gaseous ZnMe(PMe3), name: methyl(trimethylphosphine)zinc by ωB97M-V//ωB97X-D3(BJ) (remark: not checked against measurements) => first adiabatic ionization energy 4.38 eV
reaction MoCp(CO)2* → MoCp(CO)* + CO* on Mo(110) by RPBE//rev-vdW-DF2 (remark: the top lies below the separated reactants or products) => forward activation barrier from the adsorbed reactant 0.90 eV
near-interface oxygen vacancy in a-SiO2/a-InGaZnO4, distance to interface 1 = 3.3 Å, in a-InGaZnO4, neighbors 1 × Ga, 1 × In, 2 × Zn, E_F − E_VBM(a-InGaZnO4) = 0, μ from the O2 molecule by r2SCAN (remark: one site in one model; includes a wider rearrangement of the stack; not converged with the cell's size; a lower structure may be missing; not checked against measurements) => defect formation energy in charge state +2 -0.31 eV
dissociation of WHCl4 into WCl4 and H in the gas phase by B2GP-PLYP-D3(BJ)//ωB97X-D3(BJ) (remark: not checked against measurements) => 0 K bond dissociation energy 1.88 eV
bare Ru(0001), reaction Ru(dmbd)(CO)3 → C9H9O3Ru* + H* (by C-H scission; Ru(dmbd)(CO)3 = tricarbonyl(2,3-dimethylbutadiene)ruthenium) at a full inhibitor layer of acetylacetone (enol) (bound by Hacac → C5H7O2* + ½ H2; 2.5 per nm²), less one molecule per cell,, 1.57 nm² cell, gas at 10 Pa by transition-state theory on optB88-vdW//r²SCAN+rVV10 (remark: not checked against measurements; the inhibitors move aside, over an unknown barrier; with estimated vibrations) => log k (base 10, k in s⁻¹) for the surface reaction from the adsorbed state at 250 °C 9.2
OH-terminated amorphous SiO2 (4.1 OH nm⁻²), reaction [C4H10O3P]* + Mo(CO)6 → [C4H10O3P]Mo(CO)5* + CO at a full inhibitor layer of butylphosphonic acid (bound by BuPO3H2 + OH* → PC4H10O3* + H2O; 3.4 per nm²), lateral cell area 1.45 nm², under 10 Pa of gas by transition-state theory on rev-vdW-DF2//r²SCAN+rVV10 (remark: not checked against measurements; an unconfirmed saddle; one patch of a glass that a learned potential made; the separated products may be too high; the slab has a lower form; with estimated vibrations) => base-10 logarithm of the per-site net rate in s⁻¹ at 150 °C, assuming no competing reactions -10.3, base-10 logarithm of the per-site net rate in s⁻¹ at 250 °C, assuming no competing reactions -8.3, base-10 logarithm of the per-site net rate in s⁻¹ at 350 °C, assuming no competing reactions -6.8
IGZO (No. 160), Pt at an interstitial site by HSE06 (remark: a lower state may be missing; spin-orbit coupling matters here, and is left out; less sure for a partly filled d or f shell; the host's gap may be too narrow; this method missed its lab check) => (+2/+4) charge transition level above the VBM 0.90 eV, (+2/+4) charge transition level below the CBM 2.14 eV
zirconium(IV) carbide (No. 225), neutral C vacancy, μ_C taken from the elemental phase by r²SCAN+rVV10 on rescaled r²SCAN geometries (remark: not checked against measurements) => formation energy E_f 1.2 eV
hexagonal moly disilicide, Co at an interstitial site by r2SCAN (remark: may be far off, from a poor partition) => QTAIM charge of the Co atom with the defect in the -1 charge state -2.51 e
the reaction CH3C* → CH3* + C* on Si-terminated Mo5Si3(110) by harmonic transition-state theory on rev-vdW-DF2 (remark: this method missed its lab check on barriers) => log10 of the rate constant of the forward reaction in s⁻¹ at 200 °C -10.5, log10 of the rate constant of the forward reaction in s⁻¹ at 300 °C -6.4, log10 of the rate constant of the forward reaction in s⁻¹ at 400 °C -3.5, log10 k_b (s⁻¹ per site, unit coverages) at 300 °C 1.0
gas-phase oxidative addition Ru(acac)2(CO) + NH3 → RuH(acac)2(NH2)(CO), acac: acetylacetonate by r²SCAN-D4//ωB97X-D3(BJ) (remark: the same calculation in ωB97M-V missed its lab check on transition metals' reaction enthalpies; a species has a lower, rearranged form; the path may end in a higher isomer of the product) => molar reaction enthalpy Δ_rH at T = 298 K 79.8 kJ/mol
near-interface oxygen vacancy in a-HfO2/a-InGaZnO4, 6.3 Å from interface 1 in a-InGaZnO4, coordinated by 2 Ga and 1 In by HSE06 (remark: one site in one model; one charge is only metastable; the glass itself may hold the carrier; a nearby site is lower; a lower state of another sort isn't counted; not converged with the cell's size; a lower structure may be missing; this method missed its lab check; includes rebonding) => vertical charge transition level above the VBM of amorphous InGaZnO4 (charge +1 → +2) 0.71 eV, Franck-Condon shift in the final state of the +1 → +2 charge transition 2.50 eV, mass-weighted displacement ΔQ between charge states +2 and +1 26.9 amu^½ Å
CH3C(N)NCHO(a) → CH3C(N)NCO(a) + H(a) on the Cu(111) facet by optB88-vdW//rev-vdW-DF2 (remark: not checked against measurements) => ΔE_rxn (species adsorbed separately) 0.55 eV
4H-carborundum, C-site Sb, Wyckoff 2b, 4 × Si at ⟨d⟩ = 1.88 Å, all Δμ = 0 relative to the elements by rev-vdW-DF2 with HSE06 band edges (remark: not converged with the cell's size; not checked against measurements) => formation energy with the Fermi level at midgap 6.98 eV, equilibrium charge state for a mid-gap Fermi level 1 e
the reaction H2O* + O* → 2 OH* on Si-terminated TaSi2(10-12) by RPBE//rev-vdW-DF2 (remark: not checked against measurements; the surface itself rearranges) => ΔE_rxn (species adsorbed separately) -0.28 eV
amorphous In-Ga-Zn oxide (In:Ga:Zn = 1:3:6), O atom (bonded to 1 Ga and 3 Zn; 2.47 Å from the defect) at interstitial H (charge -1; as a hydroxyl; nearest metals Zn at 2.3 Å, Zn at 2.4 Å, Ga at 2.4 Å, Zn at 2.7 Å and Zn at 2.9 Å) by HSE06 on r²SCAN geometries (remark: such values missed their lab check; a learned potential made the glass; metals trap two of the electrons, and in HSE06 such forms are almost never as stable as charge +1) => C_Q (e²qQ/h) of ¹⁷O -1.81 MHz
O vacancy near the interface of amorphous Al2O3 on cubic bixbyite In2O3(001), 1.1 Å into the amorphous Al2O3 from interface 2, total charge +1, reaction: H in the O vacancy → the vacancy + H on a nearby anion by HISS + transition-state theory with a kT/h prefactor (remark: one path at one site in one model; an end point may not be fully relaxed; more than one step, with one saddle converged; the path dips below its start; not checked against measurements) => order of magnitude, log10(k/s⁻¹), of the forward rate with zero-point vibrational energy correction at 125 °C -13.2, order of magnitude, log10(k/s⁻¹), of the forward rate with zero-point vibrational energy correction at 400 °C -2.3
β-Si3N4 (P63/m), vacancy of N, on the N site with 3 Si neighbours at a mean 1.73 Å, net spin 0 μB at charge +1 and 1 μB at charge 0 by HISS (remark: such values missed their lab check) => Franck–Condon energy E_FC in final charge state +1, from the ground-state geometry of initial charge state 0 1.09 eV, mean number of phonons emitted (Huang–Rhys factor) on relaxing in charge state +1 from the charge 0 geometry 27, effective vibrational quantum ħΩ at charge +1 along the generalized coordinate Q between charge states +1 and 0 36 meV, Franck–Condon energy E_FC in final charge state 0, from the ground-state geometry of initial charge state +1 1.24 eV, mean number of phonons emitted (Huang–Rhys factor) on relaxing in charge state 0 from the charge +1 geometry 26, effective vibrational quantum ħΩ at charge 0 along the generalized coordinate Q between charge states +1 and 0 42 meV
monoclinic (P21/c) Hf0.5Zr0.5O2 with La on 6.25% of the cation sites, Ce on 3.12% of the cation sites and compensating vacancies on 1.56% of the O sites, stress-free, one quasi-random Zr15Hf14La2CeO63 cell by r2SCAN (remark: not checked against measurements) => short lattice constant of the pseudocubic cell 5.173 angstrom, intermediate pseudocubic lattice parameter 5.252 angstrom, longest pseudocubic lattice parameter 5.326 angstrom
one Ta atom on free-standing monolayer 1T-ZrS2 with one S vacancy in the upper face, where it lands from below by r²SCAN+rVV10 => Bader charge of Ta 0.87 e, shortest Ta-S distance 2.34 angstrom, shortest Ta-Zr distance 2.94 angstrom
an O vacancy holding one H in amorphous In-Ga-Zn oxide (In:Ga:Zn = 2:3:1), Fermi level at the conduction band minimum, against ½O2 and ½H2 by r2SCAN (remark: a learned potential made the glass; not checked against measurements) => formation energy spread (1σ) over sites at charge +1 0.45 eV
Ti(CH3)Cl on the mixed nitrogen/titanium-terminated TiN (100) surface by r²SCAN+rVV10//rev-vdW-DF2 (remark: the same calculation in rev-vdW-DF2 missed its lab check) => formation energy referenced to solid Ti and gas-phase CH4, HCl and H2 -1.72 eV
near-interface N vacancy in SiO2/GaN(1-100), GaN side of interface 2, d = 0.6 Å, NN = 3 Ga + 1 Si by TASK (remark: one site in one model; shallow levels aren't counted; the defect moves or rebonds away from this site; includes a wider rearrangement of the stack) => q(E_F = E_VBM), GaN 3 e, stable charge state at the CBM of GaN -1 e
transition state for protolytic elimination of HI from TiI4 + HN(CH3)2 to form Ti(N(CH3)2)I3 in the gas phase, along the singlet reaction coordinate by ωB97X-D3(BJ) => breaking Ti–I bond length 4.11 angstrom, breaking-bond Ti-I MBO 0.11, breaking H–N bond length 1.32 angstrom, breaking-bond H-N MBO 0.31, Ti···N separation in the nascent bond 1.92 angstrom, Mayer bond order between the bond-forming Ti and N atoms 0.94